crystal  system  functional  remark  d_min(Mo–Mo) [Å]  d_max(Mo–Mo) [Å]  min. Mo-C bond length (C in adsorbate) [Å]  longest Mo–C bond length to the adsorbate [Å]
bare Mo(110)  surface Mo atom (bonded to 10 Mo, and to 2 C of the adsorbate; level with the adsorbate-free surface's top heavy atom; one of 2 alike) beside intact adsorbed HfCp(NMe2)3, coverage 0.89 per nm²  r2SCAN+rVV10  partly dissociated, with a bond stretched by over 18%  2.63  3.18  2.30  2.31